Relaxed structures from a DFT study of interstitial C at the coincidence interface of Al-terminated θ-CuAl2(001) with Ta-terminated WC-type TaN(0001)

They can include metastable forms and reference structures, such as a clean host or a free molecule. Learned potentials proposed many of the starting structures, and made any amorphous part.

A periodic cell (Al62CCu31N45Ta60), relaxed in r2SCAN with the first 48 atoms held:
199
Lattice="6.0007 6.0007 0 -12.0015 6.0007 0 -0.9272 -0.064 23.9931" pbc="T T T"
Cu -1.676 2.666 0.045
Cu 0.016 4.354 0.049
Al -8.408 5.082 0.227
Al -3.831 6.52 0.214
Al -1 6.489 0.239
Al 1.745 6.916 0.224
Al -7.107 9.763 0.186
Al -3.812 3.678 0.258
Al -6.543 7.135 0.324
Al -4.467 9.224 0.326
Al 0.644 2.031 0.43
Al 2.367 4.183 0.426
Al 4.484 6.301 0.42
Al -0.233 8.9 1.346
N -9.531 5.256 20.32
N -7.523 7.259 20.347
N -5.535 9.249 20.348
N -1.137 2.862 20.418
N -3.934 3.651 20.368
N -6.737 4.447 20.389
N 0.883 4.844 20.41
N -1.928 5.659 20.368
N -12.331 6.046 20.366
N -4.745 6.469 20.356
N 2.879 6.842 20.411
N 0.071 7.654 20.395
N -10.321 8.055 20.365
N -2.721 8.462 20.39
N -8.333 10.058 20.376
Ta -4.314 2.047 21.843
Ta -5.137 4.861 21.806
Ta -7.973 5.676 21.791
Ta -0.339 6.023 21.839
Ta -10.721 6.429 21.774
Ta -3.154 6.846 21.805
Ta -8.712 8.436 21.81
Ta -3.969 9.682 21.793
Ta -6.727 10.421 21.815
Ta -1.525 1.22 21.89
Ta 0.488 3.234 21.888
Ta -2.366 4.076 21.852
Ta 2.478 5.23 21.939
Ta -5.948 7.657 21.87
Ta -1.124 8.832 21.93
Cu -6.841 4.748 23.86
Cu -3.059 8.53 23.858
Cu -11.805 5.641 23.961
Cu -9.945 7.494 23.956
Cu -8.186 8.438 1.933
Cu -5.757 10.867 1.927
Cu -2.823 1.994 1.967
Cu -5.292 5.314 2.045
Cu 0.639 5.495 2.011
Cu -2.555 8.056 2.103
Al -1.323 3.98 2.449
Al -9.653 6.343 2.526
Al -0.538 1.187 2.988
Al 1.498 3.218 3.034
Al -6.392 7.264 3.248
Al -4.536 3.189 3.326
Al -7.689 4.387 3.258
Al -3.234 6.018 3.316
Al -4.455 9.205 3.277
Al -7.67 10.367 3.267
Al 2.498 6.178 3.403
Al -0.473 7.251 3.425
Cu -8.526 8.115 4.24
Cu -5.449 11.291 4.243
Cu -2.441 2.277 4.328
Cu -5.495 5.247 4.41
Cu 0.431 5.159 4.411
Cu -2.492 8.206 4.514
Al -10.542 7.274 5.421
Al -6.5 9.238 5.363
Al 2.536 4.237 5.529
Al -3.399 4.288 5.457
Al 4.469 6.235 5.521
Al -6.43 3.179 5.566
Al -0.408 3.168 5.631
Al -7.579 6.065 5.587
Al -4.559 7.335 5.59
Al 1.437 7.208 5.665
Al -3.516 10.198 5.733
Al -1.535 6.162 5.756
Cu -8.47 8.169 6.612
Cu -5.541 11.328 6.648
Cu -2.493 2.287 6.716
Cu -5.338 5.219 6.773
Cu 0.545 5.175 6.897
Cu -2.4 8.245 6.98
Cu -5.28 8.97 7.451
Al 1.53 3.04 7.833
Al -7.619 10.263 7.819
Al -4.961 2.751 7.932
Al -9.466 6.166 7.917
Al -7.325 4.288 7.968
Al -2.911 4.677 8.017
Al -0.615 1.147 8.127
Al -6.634 6.989 8.091
Al 2.439 6.17 8.164
Al -0.879 6.641 8.4
Al -3.92 7.147 8.506
Cu -0.631 3.819 8.639
Cu -3.458 9.677 8.892
Cu -2.712 2.382 8.99
Cu -8.512 8.217 9.003
Cu -5.496 11.045 8.99
Cu -5.208 5.002 9.136
Al 0.767 4.881 10.609
Al -10.317 7.962 10.652
Al -8.245 10.007 10.682
Al -1.251 2.88 10.842
Al -3.937 3.62 10.823
Al -6.862 4.407 10.823
Al -9.584 5.257 10.823
Al -1.93 5.651 10.816
Al 2.77 6.928 10.821
Al -7.451 7.162 10.831
Al 0.008 7.636 10.827
Al -5.466 9.261 10.769
Al -0.401 0.136 10.889
Al -4.745 6.507 10.94
Al -2.727 8.394 10.877
C 2.025 3.664 11.615
Ta -1.55 1.259 13.131
Ta -4.353 2.042 13.119
Ta 0.477 3.253 13.121
Ta -2.332 4.058 13.118
Ta -5.136 4.842 13.139
Ta 2.464 5.239 13.117
Ta -7.935 5.659 13.094
Ta -0.346 6.051 13.125
Ta -10.733 6.432 13.107
Ta -3.133 6.845 13.147
Ta -5.949 7.666 13.105
Ta -8.754 8.473 13.114
Ta -1.137 8.847 13.126
Ta -3.928 9.646 13.14
Ta -6.712 10.45 13.104
N -1.153 2.858 14.595
N -3.947 3.657 14.589
N -6.748 4.457 14.587
N 0.865 4.851 14.586
N -9.541 5.263 14.582
N -1.938 5.66 14.602
N -12.346 6.063 14.587
N -4.747 6.462 14.591
N 2.854 6.866 14.596
N -7.539 7.257 14.577
N 0.053 7.655 14.598
N -10.345 8.073 14.579
N -2.737 8.457 14.598
N -5.546 9.264 14.587
N -8.354 10.064 14.576
Ta -1.539 1.255 16.036
Ta -4.338 2.053 16.036
Ta 0.46 3.255 16.034
Ta -2.338 4.053 16.035
Ta -5.137 4.853 16.028
Ta 2.463 5.257 16.035
Ta -7.936 5.654 16.017
Ta -0.335 6.053 16.038
Ta -10.739 6.457 16.019
Ta -3.135 6.853 16.035
Ta -5.936 7.655 16.021
Ta -8.736 8.456 16.019
Ta -1.135 8.852 16.036
Ta -3.936 9.656 16.023
Ta -6.739 10.458 16.021
N -1.138 2.855 17.495
N -3.937 3.653 17.488
N -6.737 4.452 17.481
N 0.865 4.855 17.495
N -9.537 5.257 17.466
N -1.934 5.654 17.49
N -12.342 6.059 17.476
N -4.739 6.457 17.479
N 2.864 6.855 17.496
N -7.537 7.258 17.468
N 0.064 7.655 17.494
N -10.34 8.062 17.474
N -2.732 8.456 17.484
N -5.539 9.258 17.471
N -8.341 10.061 17.477
Ta -4.332 2.048 18.949
Ta -2.331 4.051 18.944
Ta -5.132 4.85 18.931
Ta -7.93 5.651 18.914
Ta -0.328 6.052 18.949
Ta -10.734 6.455 18.912
Ta -3.129 6.853 18.932
Ta -5.932 7.653 18.923
Ta -8.732 8.455 18.923
Ta -3.929 9.652 18.916
Ta -6.734 10.454 18.924
Ta -1.532 1.253 18.956
Ta 0.468 3.253 18.955
Ta 2.469 5.252 18.958
Ta -1.13 8.851 18.954

A periodic cell (Al62CCu31N45Ta60), relaxed in r2SCAN with the first 48 atoms held:
199
Lattice="6.0007 6.0007 0 -12.0015 6.0007 0 -0.9272 -0.064 23.9931" pbc="T T T"
Cu -1.676 2.666 0.045
Cu 0.016 4.354 0.049
Al -8.408 5.082 0.227
Al -3.831 6.52 0.214
Al -1 6.489 0.239
Al 1.745 6.916 0.224
Al -7.107 9.763 0.186
Al -3.812 3.678 0.258
Al -6.543 7.135 0.324
Al -4.467 9.224 0.326
Al 0.644 2.031 0.43
Al 2.367 4.183 0.426
Al 4.484 6.301 0.42
Al -0.233 8.9 1.346
N -9.531 5.256 20.32
N -7.523 7.259 20.347
N -5.535 9.249 20.348
N -1.137 2.862 20.418
N -3.934 3.651 20.368
N -6.737 4.447 20.389
N 0.883 4.844 20.41
N -1.928 5.659 20.368
N -12.331 6.046 20.366
N -4.745 6.469 20.356
N 2.879 6.842 20.411
N 0.071 7.654 20.395
N -10.321 8.055 20.365
N -2.721 8.462 20.39
N -8.333 10.058 20.376
Ta -4.314 2.047 21.843
Ta -5.137 4.861 21.806
Ta -7.973 5.676 21.791
Ta -0.339 6.023 21.839
Ta -10.721 6.429 21.774
Ta -3.154 6.846 21.805
Ta -8.712 8.436 21.81
Ta -3.969 9.682 21.793
Ta -6.727 10.421 21.815
Ta -1.525 1.22 21.89
Ta 0.488 3.234 21.888
Ta -2.366 4.076 21.852
Ta 2.478 5.23 21.939
Ta -5.948 7.657 21.87
Ta -1.124 8.832 21.93
Cu -6.841 4.748 23.86
Cu -3.059 8.53 23.858
Cu -11.805 5.641 23.961
Cu -9.945 7.494 23.956
Cu -8.203 8.449 1.94
Cu -5.776 10.878 1.928
Cu -2.837 2.014 1.964
Cu 0.629 5.509 2.003
Cu -5.323 5.325 2.054
Cu -2.574 8.07 2.092
Al -1.325 3.988 2.454
Al -9.671 6.35 2.514
Al -0.556 1.195 2.989
Al 1.485 3.229 3.031
Al -4.561 3.196 3.34
Al -7.702 4.409 3.253
Al -3.256 6.04 3.308
Al -6.419 7.275 3.263
Al -4.478 9.213 3.268
Al -7.682 10.369 3.285
Al 2.489 6.191 3.392
Al -0.491 7.26 3.412
Cu -5.469 11.297 4.245
Cu -2.456 2.294 4.321
Cu -8.563 8.12 4.255
Cu 0.417 5.175 4.392
Cu -5.52 5.258 4.424
Cu -2.502 8.237 4.492
Al -3.403 4.32 5.443
Al -10.596 7.293 5.443
Al -6.537 9.22 5.385
Al 2.509 4.249 5.54
Al 4.443 6.257 5.531
Al -6.456 3.201 5.58
Al -0.447 3.209 5.641
Al -7.596 6.096 5.613
Al -4.559 7.342 5.556
Al 1.426 7.25 5.648
Al -1.552 6.199 5.735
Al -3.519 10.224 5.708
Cu -8.544 8.174 6.646
Cu -5.566 11.319 6.641
Cu -2.529 2.334 6.712
Cu -5.335 5.25 6.792
Cu 0.52 5.233 6.859
Cu -2.434 8.267 6.968
Cu -5.2 8.955 7.396
Al -7.602 10.212 7.828
Al 1.495 3.161 7.899
Al -9.509 6.159 7.923
Al -4.989 2.697 8.014
Al -7.332 4.319 7.96
Al -2.999 4.643 8.038
Al -0.578 1.166 8.093
Al 2.484 6.16 8.059
Al -6.673 7.067 8.126
Al -0.953 6.632 8.389
Cu -0.725 3.9 8.534
Al -3.929 7.146 8.511
Cu -3.431 9.681 8.913
Cu -2.643 2.312 9.008
Cu -5.51 10.96 8.966
Cu -5.24 5.007 9.148
Cu -8.624 8.228 9.057
Al 0.723 4.855 10.666
Al 2.666 6.85 10.75
Al -5.407 9.216 10.743
Al -8.239 9.957 10.697
Al -0.255 0.172 10.812
Al 1.69 2.107 10.82
Al -1.171 2.951 10.811
Al -3.922 3.586 10.8
Al -6.887 4.407 10.819
Al -9.591 5.296 10.824
Al -1.954 5.653 10.82
Al -0.015 7.639 10.819
Al -4.756 6.496 10.944
Al -7.481 7.182 10.864
Al -2.721 8.379 10.879
C 4.031 5.658 11.602
Ta -1.551 1.23 13.128
Ta -4.374 2.064 13.106
Ta 0.467 3.249 13.096
Ta -2.338 4.041 13.11
Ta -5.141 4.844 13.141
Ta 2.474 5.247 13.114
Ta -7.923 5.642 13.102
Ta -0.325 6.029 13.13
Ta -10.695 6.454 13.113
Ta -3.127 6.835 13.143
Ta -5.934 7.675 13.111
Ta -8.725 8.433 13.138
Ta -1.139 8.84 13.127
Ta -3.933 9.649 13.143
Ta -6.73 10.468 13.106
N -1.142 2.862 14.586
N -3.946 3.652 14.592
N -6.744 4.452 14.592
N 0.852 4.845 14.589
N -9.535 5.261 14.588
N -1.937 5.654 14.594
N -12.348 6.062 14.578
N -4.744 6.456 14.593
N 2.854 6.85 14.584
N -7.531 7.256 14.587
N 0.053 7.649 14.598
N -10.343 8.069 14.592
N -2.735 8.453 14.598
N -5.536 9.26 14.591
N -8.34 10.073 14.579
Ta -1.537 1.256 16.031
Ta -4.337 2.048 16.034
Ta 0.463 3.252 16.03
Ta -2.336 4.049 16.031
Ta -5.135 4.848 16.03
Ta 2.462 5.252 16.033
Ta -7.933 5.653 16.023
Ta -0.336 6.048 16.036
Ta -10.737 6.457 16.021
Ta -3.133 6.849 16.033
Ta -5.932 7.652 16.024
Ta -8.734 8.457 16.024
Ta -1.133 8.848 16.036
Ta -3.932 9.652 16.024
Ta -6.735 10.457 16.021
N -1.136 2.854 17.493
N -3.935 3.65 17.487
N -6.735 4.449 17.482
N 0.866 4.852 17.495
N -9.535 5.256 17.468
N -1.933 5.651 17.488
N -12.341 6.059 17.475
N -4.736 6.454 17.48
N 2.865 6.853 17.493
N -7.535 7.257 17.472
N 0.066 7.652 17.493
N -10.339 8.061 17.477
N -2.731 8.453 17.484
N -5.537 9.257 17.471
N -8.339 10.06 17.478
Ta -4.331 2.047 18.948
Ta -2.33 4.049 18.943
Ta -5.132 4.849 18.932
Ta -7.928 5.649 18.916
Ta -0.327 6.05 18.948
Ta -10.734 6.455 18.913
Ta -3.128 6.852 18.932
Ta -5.93 7.653 18.924
Ta -8.731 8.455 18.924
Ta -3.928 9.651 18.917
Ta -6.733 10.454 18.925
Ta -1.532 1.253 18.954
Ta 0.468 3.252 18.954
Ta 2.47 5.251 18.957
Ta -1.128 8.85 18.954

A periodic cell (Al62CCu31N45Ta60), relaxed in r2SCAN with the first 48 atoms held:
199
Lattice="6.0007 6.0007 0 -12.0015 6.0007 0 -0.9272 -0.064 23.9931" pbc="T T T"
Cu -1.676 2.666 0.045
Cu 0.016 4.354 0.049
Al -8.408 5.082 0.227
Al -3.831 6.52 0.214
Al -1 6.489 0.239
Al 1.745 6.916 0.224
Al -7.107 9.763 0.186
Al -3.812 3.678 0.258
Al -6.543 7.135 0.324
Al -4.467 9.224 0.326
Al 0.644 2.031 0.43
Al 2.367 4.183 0.426
Al 4.484 6.301 0.42
Al -0.233 8.9 1.346
N -9.531 5.256 20.32
N -7.523 7.259 20.347
N -5.535 9.249 20.348
N -1.137 2.862 20.418
N -3.934 3.651 20.368
N -6.737 4.447 20.389
N 0.883 4.844 20.41
N -1.928 5.659 20.368
N -12.331 6.046 20.366
N -4.745 6.469 20.356
N 2.879 6.842 20.411
N 0.071 7.654 20.395
N -10.321 8.055 20.365
N -2.721 8.462 20.39
N -8.333 10.058 20.376
Ta -4.314 2.047 21.843
Ta -5.137 4.861 21.806
Ta -7.973 5.676 21.791
Ta -0.339 6.023 21.839
Ta -10.721 6.429 21.774
Ta -3.154 6.846 21.805
Ta -8.712 8.436 21.81
Ta -3.969 9.682 21.793
Ta -6.727 10.421 21.815
Ta -1.525 1.22 21.89
Ta 0.488 3.234 21.888
Ta -2.366 4.076 21.852
Ta 2.478 5.23 21.939
Ta -5.948 7.657 21.87
Ta -1.124 8.832 21.93
Cu -6.841 4.748 23.86
Cu -3.059 8.53 23.858
Cu -11.805 5.641 23.961
Cu -9.945 7.494 23.956
Cu -5.784 10.877 1.922
Cu -2.831 2.016 1.965
Cu 0.631 5.505 2.002
Cu -8.222 8.452 1.951
Cu -5.333 5.328 2.05
Cu -2.572 8.067 2.086
Al -1.329 3.998 2.473
Al -9.683 6.357 2.528
Al -0.549 1.204 2.998
Al 1.484 3.246 3.035
Al -4.566 3.191 3.331
Al -7.718 4.414 3.259
Al -3.272 6.048 3.301
Al -6.442 7.267 3.263
Al -4.491 9.192 3.252
Al -7.694 10.378 3.29
Al 2.485 6.196 3.399
Al -0.497 7.261 3.404
Cu -5.481 11.272 4.233
Cu -2.464 2.294 4.321
Cu -8.562 8.155 4.287
Cu -5.536 5.247 4.413
Cu 0.411 5.186 4.39
Cu -2.507 8.235 4.484
Al -3.422 4.321 5.425
Al -10.596 7.257 5.388
Al -6.523 9.193 5.365
Al 4.455 6.259 5.517
Al -4.557 7.323 5.543
Al -6.479 3.207 5.585
Al -0.408 3.19 5.606
Al 2.492 4.277 5.601
Al -7.604 6.113 5.613
Al 1.411 7.274 5.634
Al -1.566 6.202 5.724
Al -3.524 10.236 5.666
Cu -5.553 11.34 6.639
Cu -2.485 2.346 6.704
Cu -8.64 8.185 6.681
Cu 0.515 5.249 6.845
Cu -5.361 5.253 6.785
Cu -2.462 8.285 6.962
Cu -5.158 8.964 7.368
Al -7.47 10.064 7.798
Al -9.505 6.129 7.912
Al -4.99 2.732 7.992
Al -7.354 4.312 7.98
Al -2.987 4.72 7.985
Al 2.568 6.279 8.032
Al -0.567 1.218 8.095
Al -6.669 7.081 8.101
Al 1.721 3.744 8.441
Cu -0.718 3.828 8.444
Al -0.948 6.66 8.373
Al -3.927 7.172 8.534
Cu -3.481 9.706 8.947
Cu -2.679 2.455 8.984
Cu -5.561 11.034 8.987
Cu -5.242 5.024 9.144
Cu -8.63 8.132 9.082
C 2.361 5.242 9.787
Al -8.263 10.048 10.699
Al -1.155 2.874 10.812
Al -3.928 3.604 10.806
Al -6.887 4.406 10.823
Al 0.69 4.872 10.809
Al -9.588 5.321 10.826
Al -1.954 5.651 10.809
Al 2.82 6.926 10.798
Al -0.022 7.66 10.836
Al -10.347 8.034 10.835
Al -5.471 9.274 10.788
Al -0.341 0.147 10.916
Al -4.754 6.511 10.947
Al -7.447 7.173 10.86
Al -2.736 8.39 10.885
Ta -1.543 1.245 13.118
Ta -4.357 2.036 13.1
Ta 0.473 3.242 13.101
Ta -2.337 4.046 13.105
Ta -5.135 4.835 13.139
Ta -7.926 5.647 13.1
Ta -0.334 6.041 13.132
Ta -10.712 6.445 13.13
Ta -3.125 6.835 13.145
Ta -5.934 7.667 13.111
Ta -8.73 8.466 13.123
Ta -1.136 8.841 13.13
Ta -3.927 9.649 13.142
Ta -6.734 10.457 13.106
Ta 2.461 5.243 13.15
N -1.142 2.858 14.586
N -3.944 3.648 14.584
N -6.743 4.453 14.59
N 0.866 4.85 14.592
N -9.534 5.26 14.589
N -1.936 5.652 14.599
N -12.342 6.06 14.584
N -4.743 6.455 14.592
N 2.856 6.851 14.591
N -7.536 7.26 14.579
N 0.056 7.649 14.598
N -10.337 8.066 14.586
N -2.736 8.453 14.598
N -5.54 9.265 14.587
N -8.345 10.067 14.588
Ta -1.536 1.253 16.032
Ta -4.335 2.048 16.033
Ta 0.465 3.252 16.032
Ta -2.334 4.047 16.03
Ta -5.133 4.848 16.028
Ta 2.466 5.252 16.039
Ta -7.932 5.653 16.02
Ta -0.333 6.048 16.039
Ta -10.736 6.456 16.023
Ta -3.133 6.848 16.034
Ta -5.933 7.653 16.022
Ta -8.733 8.455 16.022
Ta -1.132 8.848 16.037
Ta -3.932 9.652 16.024
Ta -6.735 10.456 16.022
N -1.135 2.853 17.492
N -3.935 3.649 17.486
N -6.735 4.45 17.481
N 0.866 4.851 17.497
N -9.534 5.255 17.467
N -1.933 5.651 17.488
N -12.341 6.058 17.476
N -4.736 6.454 17.479
N 2.866 6.854 17.496
N -7.534 7.256 17.47
N 0.067 7.652 17.493
N -10.338 8.061 17.476
N -2.73 8.453 17.484
N -5.536 9.256 17.471
N -8.338 10.059 17.481
Ta -4.331 2.047 18.948
Ta -2.33 4.049 18.943
Ta -5.131 4.849 18.931
Ta -7.928 5.649 18.915
Ta -0.327 6.05 18.949
Ta -10.733 6.454 18.913
Ta -3.128 6.852 18.932
Ta -5.93 7.652 18.924
Ta -8.731 8.454 18.924
Ta -3.927 9.65 18.917
Ta -6.732 10.453 18.925
Ta -1.531 1.253 18.955
Ta 0.468 3.251 18.954
Ta 2.47 5.251 18.959
Ta -1.128 8.85 18.954

A periodic cell (Al62CCu31N45Ta60), relaxed in r2SCAN with the first 48 atoms held:
199
Lattice="6.0007 6.0007 0 -12.0015 6.0007 0 -0.9272 -0.064 23.9931" pbc="T T T"
Cu -1.676 2.666 0.045
Cu 0.016 4.354 0.049
Al -8.408 5.082 0.227
Al -3.831 6.52 0.214
Al -1 6.489 0.239
Al 1.745 6.916 0.224
Al -7.107 9.763 0.186
Al -3.812 3.678 0.258
Al -6.543 7.135 0.324
Al -4.467 9.224 0.326
Al 0.644 2.031 0.43
Al 2.367 4.183 0.426
Al 4.484 6.301 0.42
Al -0.233 8.9 1.346
N -9.531 5.256 20.32
N -7.523 7.259 20.347
N -5.535 9.249 20.348
N -1.137 2.862 20.418
N -3.934 3.651 20.368
N -6.737 4.447 20.389
N 0.883 4.844 20.41
N -1.928 5.659 20.368
N -12.331 6.046 20.366
N -4.745 6.469 20.356
N 2.879 6.842 20.411
N 0.071 7.654 20.395
N -10.321 8.055 20.365
N -2.721 8.462 20.39
N -8.333 10.058 20.376
Ta -4.314 2.047 21.843
Ta -5.137 4.861 21.806
Ta -7.973 5.676 21.791
Ta -0.339 6.023 21.839
Ta -10.721 6.429 21.774
Ta -3.154 6.846 21.805
Ta -8.712 8.436 21.81
Ta -3.969 9.682 21.793
Ta -6.727 10.421 21.815
Ta -1.525 1.22 21.89
Ta 0.488 3.234 21.888
Ta -2.366 4.076 21.852
Ta 2.478 5.23 21.939
Ta -5.948 7.657 21.87
Ta -1.124 8.832 21.93
Cu -6.841 4.748 23.86
Cu -3.059 8.53 23.858
Cu -11.805 5.641 23.961
Cu -9.945 7.494 23.956
Cu -8.232 8.475 1.946
Cu -5.792 10.906 1.933
Cu -2.858 2.034 1.962
Cu 0.609 5.522 2.014
Cu -5.365 5.354 2.054
Cu -2.595 8.122 2.099
Al -1.358 4.019 2.435
Al -9.691 6.38 2.517
Al -0.578 1.229 2.986
Al 1.453 3.262 3.051
Al -4.585 3.224 3.344
Al -7.724 4.438 3.256
Al -3.291 6.081 3.292
Al -6.447 7.31 3.266
Al -4.504 9.249 3.28
Al -7.708 10.407 3.282
Al 2.468 6.225 3.405
Al -0.515 7.289 3.417
Cu -2.468 2.342 4.315
Cu -8.584 8.169 4.27
Cu -5.495 11.338 4.256
Cu 0.405 5.221 4.423
Cu -5.552 5.29 4.422
Cu -2.53 8.265 4.498
Al -3.417 4.375 5.419
Al -6.565 9.273 5.39
Al 4.431 6.314 5.538
Al -10.614 7.334 5.456
Al -6.496 3.241 5.587
Al 2.485 4.298 5.569
Al -7.628 6.141 5.615
Al 1.398 7.31 5.639
Al -4.605 7.389 5.555
Al -0.451 3.256 5.665
Al -1.567 6.243 5.74
Al -3.548 10.27 5.713
Cu -2.543 2.393 6.707
Cu -8.577 8.222 6.664
Cu -5.582 11.373 6.663
Cu -5.365 5.285 6.785
Cu 0.502 5.296 6.916
Cu -2.487 8.316 6.97
Cu -5.249 9.007 7.41
Al 2.581 6.233 7.933
Al -7.604 10.224 7.853
Al -5.067 2.724 8.014
Al 1.471 3.213 7.95
Al -7.395 4.366 7.967
Al -3.061 4.686 8.008
Al -9.539 6.222 7.957
Al -0.596 1.252 8.123
Al -6.711 7.1 8.126
Al -1.059 6.658 8.39
Al -3.981 7.185 8.507
Cu -0.766 3.953 8.62
Cu -3.502 9.718 8.928
Cu -2.762 2.386 9.007
Cu -5.556 11.05 8.996
Cu -5.308 5.07 9.129
Cu -8.629 8.272 9.089
Al 0.808 4.691 10.621
Al 2.925 6.78 10.722
Al -0.074 7.739 10.686
Al -1.198 2.851 10.839
Al -3.932 3.686 10.786
Al -6.902 4.433 10.818
Al -9.598 5.298 10.84
Al -2.015 5.627 10.76
Al -10.32 8.037 10.825
Al -5.481 9.281 10.805
Al -8.265 10.028 10.766
Al -0.346 0.134 10.924
Al -4.765 6.51 10.946
Al -7.485 7.204 10.867
Al -2.76 8.389 10.87
C 1.151 6.424 11.538
Ta -1.522 1.246 13.132
Ta -4.346 2.01 13.085
Ta 0.472 3.204 13.097
Ta -2.325 4.051 13.108
Ta -5.129 4.825 13.139
Ta 2.457 5.244 13.068
Ta -7.931 5.651 13.102
Ta -0.311 6.042 13.121
Ta -10.714 6.44 13.131
Ta -3.112 6.832 13.139
Ta -5.928 7.656 13.115
Ta -8.721 8.457 13.149
Ta -1.148 8.855 13.116
Ta -3.927 9.648 13.147
Ta -6.731 10.442 13.132
N -1.14 2.855 14.594
N -3.939 3.648 14.575
N -6.741 4.45 14.589
N 0.87 4.851 14.568
N -9.532 5.256 14.592
N -1.938 5.649 14.592
N -12.337 6.054 14.595
N -4.739 6.452 14.588
N 2.854 6.844 14.572
N -7.532 7.254 14.588
N 0.065 7.646 14.582
N -10.337 8.06 14.594
N -2.732 8.449 14.598
N -5.537 9.26 14.593
N -8.337 10.054 14.588
Ta -1.534 1.249 16.034
Ta -4.332 2.046 16.024
Ta 0.467 3.251 16.029
Ta -2.332 4.045 16.029
Ta -5.131 4.846 16.025
Ta 2.467 5.25 16.024
Ta -7.929 5.649 16.023
Ta -0.331 6.046 16.031
Ta -10.734 6.454 16.028
Ta -3.131 6.846 16.031
Ta -5.93 7.649 16.025
Ta -8.731 8.452 16.027
Ta -1.128 8.845 16.033
Ta -3.929 9.649 16.026
Ta -6.733 10.453 16.027
N -1.134 2.852 17.492
N -3.933 3.646 17.483
N -6.732 4.447 17.48
N 0.869 4.851 17.49
N -9.533 5.253 17.469
N -1.93 5.649 17.485
N -12.341 6.057 17.48
N -4.734 6.451 17.478
N 2.865 6.85 17.49
N -7.532 7.254 17.473
N 0.069 7.65 17.487
N -10.338 8.06 17.479
N -2.728 8.45 17.483
N -5.534 9.253 17.474
N -8.339 10.059 17.48
Ta -4.33 2.045 18.945
Ta -2.329 4.048 18.942
Ta -5.13 4.847 18.93
Ta -7.927 5.648 18.916
Ta -0.326 6.049 18.946
Ta -10.732 6.454 18.915
Ta -3.127 6.85 18.931
Ta -5.929 7.651 18.925
Ta -8.73 8.454 18.925
Ta -3.926 9.649 18.918
Ta -6.732 10.452 18.926
Ta -1.531 1.252 18.955
Ta 0.469 3.251 18.953
Ta 2.47 5.251 18.955
Ta -1.127 8.849 18.953
